According to optB88-vdW//r2SCAN+rVV10, the reaction O-[C8H11O2Si]* + Ru(EtCp)2 → O-Ru(EtCp)* + [C8H11O2Si]EtCp (Ru(EtCp)2 = bis(ethylcyclopentadienyl)ruthenium) at a full inhibitor layer of trimethoxy(phenyl)silane (bound by SiPh(OMe)3 + H* → SiC8H11O2* + CH4O; 2.1 per nm²) on a-SiO2 with a surface OH coverage of 4.1 per nm² (1.45 nm² surface unit cell) (remark: not checked against measurements; one patch of a glass that a learned potential made; the slab has a lower form) has a reaction energy (from the separated reactants to the adsorbed products) of 1.59 eV. At the rev-vdW-DF2 level, PH2(ads) → PH(ads) + H(ads) on hexagonal MoSi2(10-11) (Si termination) (remark: not checked against measurements; the surface itself rearranges) shows a reaction energy (each species adsorbed separately) of -0.02 eV.